Computed values

DFT (PBEsol) run on MnRh₆Ti₅ in No. 10, neutral missing titanium atom (v_Ti) (next to 8 Rh and 4 Ti), pure-element reservoirs, 24-atom supercell finished: E_form = 2.25 eV
DFT (PBEsol) run on PbS₄Tl₂Zr in No. 15, neutral lithium interstitial (Liᵢ), pure-element reservoirs, 32-atom supercell finished: E_form = -0.07 eV
SevenNet-l3i5 (machine-learned potential) run on CsMgBr₃ (caesium magnesium bromide) in No. 194, neutral bromine interstitial (Brᵢ), pure-element reservoirs, 30-atom supercell finished: E_form = 0.88 eV
r2SCAN+SOC run on MoRh2 in Cmcm, neutral Rh-on-Mo antisite, 36-atom cell, Rh-rich (remark: doubtful: it includes the strain energy of another functional's geometry) finished: E_form = -0.45 eV
r2SCAN+SOC run on CaSc₂Se₄Y in No. 10, neutral missing selenium atom (v_Se) (next to 1 Ca, 3 Sc and 2 Y), pure-element reservoirs, 32-atom supercell (remark: doubtful: it includes the strain energy of another functional's geometry) finished: E_form = 4.33 eV
DFT (r2SCAN) run on N₂NbTa in No. 189, neutral missing nitrogen atom (v_N), pure-element reservoirs, 36-atom supercell finished: E_form = 5.05 eV
PBEsol+D3(BJ) run on GaAl6PAs6 in R3m, neutral Al interstitial, 42-atom cell, from the pure elements (remark: doubtful: it includes the strain energy of another functional's geometry) finished: E_form = 2.65 eV
MS2 run on AlIn₂P₃ in No. 21, neutral phosphorus interstitial (Pᵢ), pure-element reservoirs, 24-atom supercell (remark: doubtful: it includes the strain energy of another functional's geometry) finished: E_form = 3.25 eV
hybrid DFT (HSE06) run on Ag₂STe in No. 36, neutral missing silver atom (v_Ag) (next to 3 Ag, 1 S and 2 Te), pure-element reservoirs, 32-atom supercell (remark: doubtful: it includes the strain energy of another functional's geometry) finished: E_form = 0.22 eV
r2SCAN+D3(BJ)+SOC run on GeHfPt in No. 62, neutral hydrogen interstitial (Hᵢ), pure-element reservoirs, 24-atom supercell finished: E_form = 0.60 eV
HSE06+D3(BJ) run on TaW3S7Se in Cm, neutral S interstitial, 24-atom cell, from the pure elements (remark: doubtful: it includes the strain energy of another functional's geometry) finished: E_form = 1.99 eV
DFT (PBEsol) run on CdFRaSb in No. 129, neutral radium on the cadmium site (Ra_Cd), pure-element reservoirs, 32-atom supercell (remark: doubtful) finished: E_form = 1.00 eV
DFT (PBEsol) run on thiospinel MnS₄Sc₂, neutral scandium on the manganese site (Sc_Mn), pure-element reservoirs, 28-atom supercell (remark: not the ground state) finished: E_form = -2.40 eV
TM run on Mn3Sn2S2 in R-3m, neutral Sn vacancy (6-fold site), 28-atom cell, from the pure elements (remark: doubtful: it includes the strain energy of another functional's geometry) finished: E_form = 3.12 eV
DFT (r2SCAN) run on Bi2Sb2Te3 in R-3m, neutral Sb vacancy, 28-atom cell, from the pure elements finished: E_form = 0.85 eV
hybrid DFT (HSE06) run on Al₃Au₂Hf₂IrZr in No. 38, neutral missing gold atom (v_Au), pure-element reservoirs, 36-atom supercell (remark: doubtful: it includes the strain energy of another functional's geometry) finished: E_form = 3.18 eV